Crystal & Space group & Case & Method & Remark & Tensile surface stress averaged over directions [N/m] \\
\hline
(110) BeCdS$_2$ surface & No. 122 & terminated by S over CdBe & DFT-r2SCAN & - & 0.4 \\
(001) SiSeS surface & No. 12 & terminated by Se over S & r²SCAN+rVV10 & - & 0.0 \\
(101) Mg$_2$BaSb$_2$ surface & No. 139 & terminated by a half-occupied layer of Ba over Mg & r²SCAN+rVV10 & - & -0.2 \\
(102) Sn$_2$Cu$_2$Gd surface & No. 129 & terminated by Cu over Gd & DFT-r2SCAN & - & 0.7 \\
(010) C$_{12}$H$_8$Ag$_2$FeN$_8$ surface & No. 15 & terminated by a half-occupied layer of H over 2 C, 2 N, a half-occupied layer of H and 2 C & r²SCAN+rVV10 & - & 0.0 \\
YAg2 & I4/mmm & (110) surface, ending in YAg2 over YAg2 & DFT-r2SCAN & - & 1.3 \\
Hf2Pt3 & I4/mmm & (110) surface, ending in Hf2Pt3 over Hf2Pt3 & DFT-r2SCAN & - & 2.3 \\
(100) Ni$_3$Ge$_2$ surface & No. 51 & terminated by a half-occupied layer of NiGe$_2$ over 2 Ni & DFT-r2SCAN & - & 1.4 \\
YZn3 & Pnma & (101) surface, ending in YZn over Zn & DFT-r2SCAN & - & 0.7 \\
La2NiRh2 & Cmce & (010) surface, ending in La over Rh & DFT-r2SCAN & - & 1.0 \\
(110) GaCo$_7$ surface & No. 225 & terminated by a half-occupied layer of Co over Co$_3$Ga & DFT-r2SCAN & - & 2.5 \\
(010) SnV$_3$ surface & No. 63 & terminated by VSn over 2 V & DFT-r2SCAN & - & 2.0 \\
(011) Sn$_2$CaO$_4$ surface & No. 74 & terminated by a half-occupied layer of Ca over Sn & DFT-r2SCAN & - & 1.3 \\
HfTi2Pt4Sb4 & I-42m & (001) surface, ending in half a plane of HfSb2 over 2 Pt & DFT-r2SCAN & - & 0.7 \\
(110) Zr$_3$YN$_4$ surface & No. 65 & terminated by a half-occupied layer of YZr over 2 N & DFT-r2SCAN & - & 1.2 \\
(001) In$_5$ZnLa surface & No. 123 & terminated by a half-occupied layer of Zn over 2 In & DFT-r2SCAN & - & 0.9 \\
(1$\bar{1}$0) C$_{22}$H$_{18}$CuN$_{10}$O$_{14}$S$_4$ surface & No. 2 & terminated by O over a half-occupied layer of O$_2$N$_2$H$_2$, H, C$_2$O and N & r²SCAN+rVV10 & - & 0.1 \\
(101) CuPS$_3$ surface & No. 136 & terminated by S over Cu & DFT-r2SCAN & - & -0.1 \\
Sc3RuSi3 & Pnma & (101) surface, ending in Si over Sc, Sc and Si & DFT-r2SCAN & - & 0.7 \\
(20$\bar{1}$) Ga$_2$PdMg$_2$ surface & No. 12 & terminated by Mg over MgGa & DFT-r2SCAN & - & 0.9 \\
(001) Ruddlesden–Popper TiPrNaO$_4$ surface & - & terminated by Na over O & DFT-r2SCAN & 4f levels left out & 0.5 \\
(001) CsCoCl$_3$·2H$_2$O surface & No. 54 & terminated by 2 H over 2 Cl & r²SCAN+U & - & 0.2 \\
(101) LaH$_6$P$_3$O$_6$ surface & No. 2 & terminated by H (out of H$_2$O) over PO, H, H, H, HO (out of H$_2$O) and PO & DFT-r2SCAN & - & 0.2 \\
(111) D03 SnCu$_3$ surface & - & terminated by a half-occupied layer of Sn over Cu & DFT-r2SCAN & - & 3.4 \\
(110) Pd$_3$Np surface & No. 221 & terminated by a half-occupied layer of Pd over NpPd & DFT-r2SCAN & - & 1.9 \\
(110) U$_2$O$_2$Cl$_5$ surface & No. 65 & terminated by Cl over UO & DFT-r2SCAN & - & -0.7 \\
(10$\bar{1}$1) Bi$_2$Zn$_2$Ba$_2$O surface & No. 194 & terminated by a half-occupied layer of BaZn$_2$ over O & r²SCAN+rVV10 & - & 0.1 \\
(110) PtPu surface & No. 63 & terminated by Pu over Pt & DFT-r2SCAN & - & 1.5 \\
(010) patronite VS$_4$ surface & No. 15 & terminated by S over 2 S & r²SCAN+rVV10 & - & 0.0 \\
(100) Ir$_2$PuSi$_2$ surface & No. 129 & terminated by Ir2PuSi2 over Ir2PuSi2 & DFT-r2SCAN & - & 2.3 \\
(010) monoclinic Bi$_2$Rh surface & - & terminated by Bi over Rh & DFT-r2SCAN & - & 0.1 \\
(10$\bar{1}$0) ZnMgLa surface & No. 189 & terminated by La over Zn & DFT-r2SCAN & - & 0.7 \\